Task: estimate the r2SCAN meta-GGA result for the (10-1) surface of TiO2 in P-1.
Answer: E_surf 0.5 J/m²
When TiO2 (rutile, P42/mnm) is measured, the mean surface energy is 2.2 J/m² (surface enthalpy).

Q: What does r2SCAN meta-GGA give for the (0001) surface of Ba2SrB6S12 in R-3?
A: The ionisation energy is 6.3 eV.